First-principles data

| crystal | space group | functional | enthalpy of mixing ΔH_mix from the P321 end members Li₂SnF₆ and Li₂SiF₆ [meV/atom] |
|---|---|---|---|
| SnLi₆Si₂F₁₈ | #143 | PBEsol | 2.920 |